dissociation step *CHCHCHCHC → *CHCHCHC + *CH on the (111) facet of Pt by harmonic transition-state theory on rev-vdW-DF2 (remark: this method missed its lab check on barriers) => log10 of the rate constant of the forward reaction in s⁻¹ at 200 °C 0.3, log10 of the rate constant of the forward reaction in s⁻¹ at 300 °C 2.6, log10 of the rate constant of the forward reaction in s⁻¹ at 400 °C 4.2, log10 of the reverse rate constant in s⁻¹ at 300 °C, per site at unit coverages 2.0
the reaction CCCH2CHC(O)O* → CCCH2CC(O)O* + H* on Ir(100) by harmonic transition-state theory on r2SCAN+rVV10//rev-vdW-DF2 (remark: the same calculation in rev-vdW-DF2 missed its lab check on barriers) => log10 of the rate constant of the forward reaction in s⁻¹ at 200 °C 9.3, log10 of the rate constant of the forward reaction in s⁻¹ at 300 °C 10.2, log10 of the rate constant of the forward reaction in s⁻¹ at 400 °C 10.7, log10 of the reverse rate constant in s⁻¹ at 300 °C, per site at unit coverages 6.1
CH2CHCH(a) → CH2CH(a) + CH(a), TiN(100), N/Ti termination by harmonic transition-state theory on rev-vdW-DF2 (remark: this method missed its lab check on barriers) => log10 of the rate constant of the forward reaction in s⁻¹ at 200 °C -4.8, log10 of the rate constant of the forward reaction in s⁻¹ at 300 °C -1.8, log10 of the rate constant of the forward reaction in s⁻¹ at 400 °C 0.4, log10 of the reverse rate constant in s⁻¹ at 300 °C, per site at unit coverages 7.5
reaction C2H2* → 2 CH* on Ru/Si-terminated CsCl-type RuSi(110) precovered with 14.4 Si per nm², periodic surface cell of 0.97 square nanometres by harmonic transition-state theory on rev-vdW-DF2 (remark: this method missed its lab check on clean surfaces' barriers; the surface itself rearranges; an adsorbed state may be short-lived; the barrier may be too high, as the path starts above the reactants' lowest state) => log10 of the rate constant of the forward reaction in s⁻¹ at 200 °C -6.1, log10 of the rate constant of the forward reaction in s⁻¹ at 300 °C -2.7, log10 of the rate constant of the forward reaction in s⁻¹ at 400 °C -0.2, log10 of the reverse rate constant in s⁻¹ at 300 °C, per site at unit coverages -12.1
reaction Ru(C2H5)Cp(CO)2* → Ru(C2H4)Cp(CO)2* + H* on Ru(0001) precovered with 5.0 O per nm², periodic surface cell of 1.59 square nanometres by harmonic transition-state theory on rev-vdW-DF2 (remark: this method missed its lab check on clean surfaces' barriers; may be too fast, as any rise to the separated fragments isn't counted) => log10 of the rate constant of the forward reaction in s⁻¹ at 200 °C 4.1, log10 of the rate constant of the forward reaction in s⁻¹ at 300 °C 5.5, log10 of the rate constant of the forward reaction in s⁻¹ at 400 °C 6.4
Si2H6(a) → SiH3SiH2(a) + H(a) on Si-terminated t-WSi2(112) predosed to a coverage of 6.4 Br atoms/nm², periodic surface cell of 1.24 square nanometres by harmonic transition-state theory on RPBE//rev-vdW-DF2 (remark: the surface itself rearranges; the layer has a lower arrangement that the search missed; the saddle has no imaginary mode on a rigid slab; the saddle is mainly another motion than the bond's breaking; the reactant is unbound in this method, so this means little) => log10 of the rate constant of the forward reaction in s⁻¹ at 200 °C -7.1, log10 of the rate constant of the forward reaction in s⁻¹ at 300 °C -3.9, log10 of the rate constant of the forward reaction in s⁻¹ at 400 °C -1.6
the reaction Al(CH3)3* → Al(CH3)2* + CH3* on Al/Rh-terminated RhAl(110) precovered with 15.8 Rh per nm², 1.01 nm² cell by harmonic transition-state theory on optB88-vdW//rev-vdW-DF2 (remark: the same calculation in rev-vdW-DF2 missed its lab check on clean surfaces' barriers; a bond is so stretched that an adsorbate may be little more than its pieces; an adsorbed state may be short-lived; it may split as it lands; only an estimate, as no saddle converged; further bonds break past the saddle) => log10 of the rate constant of the forward reaction in s⁻¹ at 200 °C 11.8, log10 of the rate constant of the forward reaction in s⁻¹ at 300 °C 11.9, log10 of the rate constant of the forward reaction in s⁻¹ at 400 °C 12.1
reaction Mo(CH2CHCH2)Cp(CO)2* → Mo(cyclo[CCHCHCHCH])(CH2CHCH2)(CO)2* + H* on Mo(111) by harmonic transition-state theory on RPBE//rev-vdW-DF2 => log10 of the rate constant of the forward reaction in s⁻¹ at 200 °C 7.2, log10 of the rate constant of the forward reaction in s⁻¹ at 300 °C 8.3, log10 of the rate constant of the forward reaction in s⁻¹ at 400 °C 9.0, log10 of the reverse rate constant in s⁻¹ at 300 °C, per site at unit coverages 4.5
reaction AlH2(acac)* → AlH2* + acac* on Al/Cu-terminated η2-CuAl(001) (axes b < c < a), acac: acetylacetonate by harmonic transition-state theory on optB88-vdW//rev-vdW-DF2 (remark: the same calculation in rev-vdW-DF2 missed its lab check on barriers; no saddle was found on the path) => log10 of the rate constant of the forward reaction in s⁻¹ at 200 °C 0.6, log10 of the rate constant of the forward reaction in s⁻¹ at 300 °C 3.5, log10 of the rate constant of the forward reaction in s⁻¹ at 400 °C 5.4, log10 of the reverse rate constant in s⁻¹ at 300 °C, per site at unit coverages 9.9, log10 of the reactive sticking coefficient at 300 °C 0.0
reaction SiCH3* + H* → CH4* + Si* on Ni/Si-terminated NiSi(010) (axes b < a < c) by harmonic transition-state theory on RPBE//rev-vdW-DF2 => log10 of the forward reaction rate per site in s⁻¹ at unit coverages and 200 °C -7.9, log10 of the forward reaction rate per site in s⁻¹ at unit coverages and 300 °C -4.3, log10 of the forward reaction rate per site in s⁻¹ at unit coverages and 400 °C -1.7, log10 of the reverse rate constant in s⁻¹ at 300 °C, per site at unit coverages -2.4
the reaction Ni(CH2CHCH2)(Cp)* + H* → Ni(Cp)* + CH3CHCH2* on Al-terminated NiAl(100) by harmonic transition-state theory on RPBE//rev-vdW-DF2 (remark: no saddle was found on the path) => log10 of the forward reaction rate per site in s⁻¹ at unit coverages and 200 °C 3.6, log10 of the forward reaction rate per site in s⁻¹ at unit coverages and 300 °C 5.3, log10 of the forward reaction rate per site in s⁻¹ at unit coverages and 400 °C 6.5, log10 of the reverse rate constant in s⁻¹ at 300 °C, per site at unit coverages -7.4
reaction Al(CH3)2Cl* → Al(CH3)Cl* + CH3* on Al-terminated θ-CuAl2(001) precovered with 2.2 Me-amd per nm², 1.83 nm² cell, Me-amd: N,N'-dimethylacetamidinate by harmonic transition-state theory on rev-vdW-DF2 (remark: this method missed its lab check on clean surfaces' barriers; the layer rearranges into a lower form than its reference; the layer has a lower arrangement that the search missed; the barrier may be too high, as the path starts above the reactants' lowest state; counts from the reactant's rearranged layer; the top may be too high, as its layer is in a higher form than the reactant's; may be too fast, as any rise to the separated fragments isn't counted) => log10 of the rate constant of the forward reaction in s⁻¹ at 200 °C 1.7, log10 of the rate constant of the forward reaction in s⁻¹ at 300 °C 3.6, log10 of the rate constant of the forward reaction in s⁻¹ at 400 °C 4.9
the reaction Al(MeCp)(CH3)2* → Al(MeCp)(CH3)* + CH3* on Al-terminated D023-ZrAl3(110) by harmonic transition-state theory on RPBE//rev-vdW-DF2 (remark: no saddle was found on the path) => log10 of the rate constant of the forward reaction in s⁻¹ at 200 °C 13.0, log10 of the rate constant of the forward reaction in s⁻¹ at 300 °C 13.1, log10 of the rate constant of the forward reaction in s⁻¹ at 400 °C 13.1, log10 of the reverse rate constant in s⁻¹ at 300 °C, per site at unit coverages 8.5, log10 of the reactive sticking coefficient at 300 °C -5.5
reaction Rh(cod)(Cp)* + O* → Rh(cyclo[CCHCHCHCH])(cod)* + OH* on Rh(100), cod: 1,5-cyclooctadiene by harmonic transition-state theory on optB88-vdW//rev-vdW-DF2 (remark: the same calculation in rev-vdW-DF2 missed its lab check on barriers) => log10 of the forward reaction rate per site in s⁻¹ at unit coverages and 200 °C 4.3, log10 of the forward reaction rate per site in s⁻¹ at unit coverages and 300 °C 5.7, log10 of the forward reaction rate per site in s⁻¹ at unit coverages and 400 °C 6.7
the reaction Ni(CH2CHCH2)2* → Ni(CH2CHCH2)(CH2CCH2)* + H* on Ni-terminated δ-Ni2Si(100) (axes b < a < c) precovered with 8.6 SiCl per nm², 1.05 nm² cell by harmonic transition-state theory on RPBE//rev-vdW-DF2 (remark: the layer has a lower arrangement that the search missed; the surface itself rearranges; the layer rearranges into a higher form than its reference, and a lower one may exist; the barrier may be too low, as DFT didn't follow the whole path; the reactant is unbound in this method, so this means little) => log10 of the rate constant of the forward reaction in s⁻¹ at 200 °C -54.3, log10 of the rate constant of the forward reaction in s⁻¹ at 300 °C -43.0, log10 of the rate constant of the forward reaction in s⁻¹ at 400 °C -35.0
the reaction cyclo[CH(SiI3)CHCHCHCH]* → (Cp)* + SiI3* on Si-terminated ZrSi2(021) (axes c < a < b) by harmonic transition-state theory on r2SCAN+rVV10//rev-vdW-DF2 (remark: the same calculation in rev-vdW-DF2 missed its lab check on barriers) => log10 of the rate constant of the forward reaction in s⁻¹ at 200 °C -0.6, log10 of the rate constant of the forward reaction in s⁻¹ at 300 °C 2.0, log10 of the rate constant of the forward reaction in s⁻¹ at 400 °C 3.9, log10 of the reverse rate constant in s⁻¹ at 300 °C, per site at unit coverages -4.2, log10 of the reactive sticking coefficient at 300 °C -1.6
the reaction Co(CO)3(NO)* → Co(CO)2(NO)* + CO* on Al/Co-terminated CoAl(110) precovered with 4.4 H per nm², 0.91 nm² cell by harmonic transition-state theory on r2SCAN+rVV10//rev-vdW-DF2 (remark: the same calculation in rev-vdW-DF2 missed its lab check on clean surfaces' barriers; the slab's lower magnetic state isn't used; may be too fast, as any rise to the separated fragments isn't counted) => log10 of the rate constant of the forward reaction in s⁻¹ at 200 °C 8.7, log10 of the rate constant of the forward reaction in s⁻¹ at 300 °C 9.4, log10 of the rate constant of the forward reaction in s⁻¹ at 400 °C 9.8, log10 of the reactive sticking probability at 300 °C, assuming no blocking by the layer 0.0
reaction Ti(CH3)2Cp2* → Ti(CH3)2(Cp)* + (Cp)* on Si-terminated C54-TiSi2(111) precovered with 5.5 I per nm², periodic surface cell of 1.82 square nanometres by harmonic transition-state theory on RPBE//rev-vdW-DF2 (remark: the surface itself rearranges; DFT didn't follow the whole path; may be too fast, as any rise to the separated fragments isn't counted; the reactant is unbound in this method, so this means little) => log10 of the rate constant of the forward reaction in s⁻¹ at 200 °C -9.2, log10 of the rate constant of the forward reaction in s⁻¹ at 300 °C -5.5, log10 of the rate constant of the forward reaction in s⁻¹ at 400 °C -2.8
reaction Ta(HN(CH3)2)(N(CH3)2)4(NH2)* → Ta(N(CH3)2)4(NH2)* + HN(CH3)2* on N-terminated ε-TaN(10-11) by harmonic transition-state theory on RPBE//rev-vdW-DF2 => log10 of the rate constant of the forward reaction in s⁻¹ at 200 °C 12.4, log10 of the rate constant of the forward reaction in s⁻¹ at 300 °C 12.6, log10 of the rate constant of the forward reaction in s⁻¹ at 400 °C 12.8, log10 of the reverse rate constant in s⁻¹ at 300 °C, per site at unit coverages 1.2
elementary step SiH4(ads) + Br(ads) → SiH3(ads) + HBr(ads) on tetragonal MoSi2(112) (Si termination) precovered with 6.5 Br nm⁻², periodic surface cell of 1.24 square nanometres by harmonic transition-state theory on RPBE//rev-vdW-DF2 (remark: the surface itself rearranges; the layer has a lower arrangement that the search missed; the layer rearranges into a higher form than its reference, and a lower one may exist) => log10 of the forward reaction rate per site in s⁻¹ at unit coverages and 200 °C -13.7, log10 of the forward reaction rate per site in s⁻¹ at unit coverages and 300 °C -9.1, log10 of the forward reaction rate per site in s⁻¹ at unit coverages and 400 °C -5.9
reaction AlH3(N(CH3)3)* → AlH3* + N(CH3)3* on Al-terminated Al3Ta(110) precovered with 7.2 Cl per nm², periodic surface cell of 1.4 square nanometres by harmonic transition-state theory on rev-vdW-DF2 (remark: this method missed its lab check on clean surfaces' barriers; the surface itself rearranges; an adsorbed state may be short-lived; the layer has a lower arrangement that the search missed; may include a further rebuilding of the surface; may be too fast, as any rise to the separated fragments isn't counted; further bonds break past the saddle) => log10 of the rate constant of the forward reaction in s⁻¹ at 200 °C 1.5, log10 of the rate constant of the forward reaction in s⁻¹ at 300 °C 3.7, log10 of the rate constant of the forward reaction in s⁻¹ at 400 °C 5.2
reaction Al(EtCp)I2* → Al(EtCp)I* + I* on Al-terminated Ni2Al3(10-11) by harmonic transition-state theory on optB88-vdW//rev-vdW-DF2 (remark: the same calculation in rev-vdW-DF2 missed its lab check on barriers; an adsorbate's ring lies on the surface, and has nearly left its metal) => log10 of the rate constant of the forward reaction in s⁻¹ at 200 °C 12.0, log10 of the rate constant of the forward reaction in s⁻¹ at 300 °C 12.0, log10 of the rate constant of the forward reaction in s⁻¹ at 400 °C 12.1
reaction RuCp2* → Ru(Cp)* + (Cp)* on Al/Ru-terminated RuAl(110) by harmonic transition-state theory on optB88-vdW//rev-vdW-DF2 (remark: the same calculation in rev-vdW-DF2 missed its lab check on barriers; the path may rise further; only an estimate, as no saddle converged) => log10 of the rate constant of the forward reaction in s⁻¹ at 200 °C -7.3, log10 of the rate constant of the forward reaction in s⁻¹ at 300 °C -3.8, log10 of the rate constant of the forward reaction in s⁻¹ at 400 °C -1.4, log10 of the reverse rate constant in s⁻¹ at 300 °C, per site at unit coverages -20.1, log10 of the reactive sticking coefficient at 300 °C -12.8
reaction Ti(CH2)(CH3)Cp2* → Ti(CH3)Cp2* + CH2* on Si/Ti-terminated Ti5Si3(0001) by harmonic transition-state theory on rev-vdW-DF2 (remark: this method missed its lab check on barriers; a bond is so stretched that an adsorbate may be little more than its pieces; the program warned about an electronic state; an adsorbate's ring lies on the surface, and has nearly left its metal; the barrier may be far too high, as the path may not begin at the reactant's lowest pose) => log10 of the rate constant of the forward reaction in s⁻¹ at 200 °C 0.2, log10 of the rate constant of the forward reaction in s⁻¹ at 300 °C 2.4, log10 of the rate constant of the forward reaction in s⁻¹ at 400 °C 3.9
the reaction HfCpCl3* + H* → HfCpCl2* + HCl* on Si-terminated HfSi(210) (axes b < c < a) by harmonic transition-state theory on optB88-vdW//rev-vdW-DF2 (remark: the same calculation in rev-vdW-DF2 missed its lab check on barriers; a reactant or product has no intact minimum) => log10 of the forward reaction rate per site in s⁻¹ at unit coverages and 200 °C -6.8, log10 of the forward reaction rate per site in s⁻¹ at unit coverages and 300 °C -3.1, log10 of the forward reaction rate per site in s⁻¹ at unit coverages and 400 °C -0.6
elementary step HBr* → Br* + H* on the Si-terminated NbSi2(10-12) surface bearing 6.5 pre-adsorbed Br per nm², periodic surface cell of 1.53 square nanometres by harmonic transition-state theory on optB88-vdW//rev-vdW-DF2 (remark: the same calculation in rev-vdW-DF2 missed its lab check on clean surfaces' barriers; the surface itself rearranges) => log10 of the rate constant of the forward reaction in s⁻¹ at 200 °C 5.4, log10 of the rate constant of the forward reaction in s⁻¹ at 300 °C 6.6, log10 of the rate constant of the forward reaction in s⁻¹ at 400 °C 7.5, log10 of the reverse rate constant in s⁻¹ at 300 °C, per site at unit coverages 2.6, log10 of the reactive sticking probability at 300 °C, assuming no blocking by the layer -5.3
dissociation of adsorbed CoI into adsorbed Co and I on Co(0001) by harmonic transition-state theory on RPBE//rev-vdW-DF2 => log10 of the rate constant of the forward reaction in s⁻¹ at 200 °C 11.4, log10 of the rate constant of the forward reaction in s⁻¹ at 300 °C 11.6, log10 of the rate constant of the forward reaction in s⁻¹ at 400 °C 11.7, log10 of the reverse rate constant in s⁻¹ at 300 °C, per site at unit coverages 10.5
the reaction cyclo[CH(CH3)CH2CH2CH2CH2]* → cyclo[C(CH3)CH2CH2CH2CH2]* + H* on Sc/Si-terminated ScSi(010) (axes c < a < b) by harmonic transition-state theory on r2SCAN+rVV10//rev-vdW-DF2 (remark: the same calculation in rev-vdW-DF2 missed its lab check on barriers) => log10 of the rate constant of the forward reaction in s⁻¹ at 200 °C 1.9, log10 of the rate constant of the forward reaction in s⁻¹ at 300 °C 3.8, log10 of the rate constant of the forward reaction in s⁻¹ at 400 °C 5.1, log10 of the reverse rate constant in s⁻¹ at 300 °C, per site at unit coverages 3.2, log10 of the reactive sticking coefficient at 300 °C -7.5
the reaction TiCl4* + H* → TiCl3* + HCl* on Al-terminated Al3Ti(110) precovered with 17.1 H per nm², 1.4 nm² cell by harmonic transition-state theory on rev-vdW-DF2 (remark: this method missed its lab check on clean surfaces' barriers; an adsorbed state may be short-lived; the barrier may be far too high, as the path may not begin at the reactant's lowest pose; the surface itself rearranges; the layer rearranges into a higher form than its reference, and a lower one may exist; the search may have missed a lower arrangement of the layer; may be too fast, as any rise to the separated fragments isn't counted) => log10 of the forward reaction rate per site in s⁻¹ at unit coverages and 200 °C -12.1, log10 of the forward reaction rate per site in s⁻¹ at unit coverages and 300 °C -7.7, log10 of the forward reaction rate per site in s⁻¹ at unit coverages and 400 °C -4.6
reaction Co(CO)3(NO)* → Co(CO)3* + NO* on Co/Si-terminated CoSi(100) precovered with 5.1 CH3 per nm², periodic surface cell of 1.17 square nanometres by harmonic transition-state theory on RPBE//rev-vdW-DF2 (remark: the surface itself rearranges; the layer rearranges into a higher form than its reference, and a lower one may exist; an adsorbed state may be short-lived; the barrier may be too high, as the path starts above the reactants' lowest state; the saddle has no imaginary mode on a rigid slab; may be too fast, as any rise to the separated fragments isn't counted; further bonds break past the saddle; the reactant is unbound in this method, so this means little) => log10 of the rate constant of the forward reaction in s⁻¹ at 200 °C 9.2, log10 of the rate constant of the forward reaction in s⁻¹ at 300 °C 9.7, log10 of the rate constant of the forward reaction in s⁻¹ at 400 °C 10.1
I loss from SiIN(C(CH3)(NCH3))(CH3)* to give SiN(C(CH3)(NCH3))(CH3)* + I* on the Co/Si-terminated (110) facet of CoSi2 by harmonic transition-state theory on r2SCAN+rVV10//rev-vdW-DF2 (remark: the same calculation in rev-vdW-DF2 missed its lab check on barriers; the barrier may be too low, as DFT didn't follow the whole path) => log10 of the rate constant of the forward reaction in s⁻¹ at 200 °C 9.2, log10 of the rate constant of the forward reaction in s⁻¹ at 300 °C 9.7, log10 of the rate constant of the forward reaction in s⁻¹ at 400 °C 10.1, log10 of the reverse rate constant in s⁻¹ at 300 °C, per site at unit coverages 0.5
dissociation of adsorbed SiH2(CH3)2 into adsorbed SiH(CH3)2 and H on W(110) by harmonic transition-state theory on RPBE//rev-vdW-DF2 (remark: it probably has a faster way to split) => log10 of the rate constant of the forward reaction in s⁻¹ at 200 °C 12.5, log10 of the rate constant of the forward reaction in s⁻¹ at 300 °C 12.6, log10 of the rate constant of the forward reaction in s⁻¹ at 400 °C 12.6, log10 of the reverse rate constant in s⁻¹ at 300 °C, per site at unit coverages 10.5, log10 of the reactive sticking coefficient at 300 °C 0.0